Computed values

Calculations on orthorhombic CrSc2SbO8 (Cmmm, orthorhombic) with r²SCAN+rVV10 yield a largest spin moment on one atom of 1.051 μB.

With HSEsol, we obtain for the tetragonal CuTi2H2(100) surface (I4/mmm, tetragonal) (7.8 Å thick film) a calculated band gap of 0.00 eV.

With r²SCAN+D3(BJ)-ATM, we obtain for the rhombohedral In2O3(11-20) surface (R-3, rhombohedral) (11.1 Å thick film) a surface energy of 1.47 J/m².

Calculations on neutral Cu at an interstitial site (Cu_i) in monoclinic Zn3Mg2S4Te (Cm, monoclinic) (30-atom simulation cell) with r²SCAN (remark: doubtful: the moment doesn't fit the electron count, so bands are partly filled on this k-mesh) yield a net spin moment of the cell of 0.875 μB and a largest spin moment on one atom of 0.066 μB.

With vdW-DF2, we obtain for the tetragonal Ga2Sr3O6(101) surface (I4/mmm, tetragonal) (3.8 Å thick film) an electron affinity of 3.42 eV.

Calculations on a neutral As vacancy in GaAl2As2Sb (Imm2) (30-atom cell) with r²SCAN yield a mean outward shift of the defect site's first shell of neighbours of -0.194 Å and a largest shift of a host atom of 0.489 Å.

Calculations on the (001) surface of GaMoO4F (P4/nmm) (8.0 Å film) with HSE yield an electron affinity of 4.43 eV.

With HSE, we obtain for the tetragonal Al2Pt2Ba(100) surface (P4/nmm, tetragonal) (11.1 Å thick film) a calculated band gap of 0.00 eV.